Formula	System	Method	Remark	Arrhenius-form activation energy for release of the gaseous product from the surface at 250 °C [eV]	log10 of the first-order rate constant for desorption of the gaseous product in s⁻¹ at 250 °C
a-HfO2 (6.7 OH/nm²)	reaction O-H* + HfCl4 → O-HfCl3* + HCl at a full inhibitor layer of butanethiol (bound by BuSH + OH* → C4H9S* + H2O; 3.3 per nm²), less one molecule per cell,, surface cell area 1.19 nm², p = 10 Pa	transition-state theory on ωB97M-V//r2SCAN+rVV10	not checked against measurements; one patch of a glass that a learned potential made; the separated products may be too high; with estimated vibrations	0.51	9.4
amorphous Ta2O5 with 4.7 OH per nm², carrying the product of O-H* + Ru(dmbd)(CO)3 → O-Ru(CO)3(dmbd·H)*	reaction Ru(CO)3(dmbd·H)* + H2 → RuH(CO)3* + dmbd·H2, surface cell area 1.27 nm², p = 10 Pa	transition-state theory on HSE06-D3(BJ)//r2SCAN+rVV10	not checked against measurements; one patch of a glass that a learned potential made; the precursor's own reaction is doubtful; the slab has a lower form	0.93	9.2
β-Si3N4(0001) with 6.0 OH and 6.0 NH per nm²	reaction O-H* + Ru(dmpd)2 → O-Ru(dmpd)* + Hdmpd (Ru(dmpd)2 = bis(2,4-dimethylpentadienyl)ruthenium), 1.50 nm² cell, gas at 10 Pa	transition-state theory on ωB97M-V//r2SCAN+rVV10	not checked against measurements; the slab has a lower form	1.18	9.0
amorphous Al2O3 with 7.2 OH per nm²	reaction O-H* + Hf(OtBu)4 → O-Hf(OtBu)3* + tBuOH (Hf(OtBu)4 = tetrakis(tert-butoxo)hafnium), 2.22 nm² cell, gas at 10 Pa	transition-state theory on optB88-vdW//r2SCAN+rVV10	not checked against measurements; one patch of a glass that a learned potential made; other bonds change too; the slab has a lower form	0.71	12.2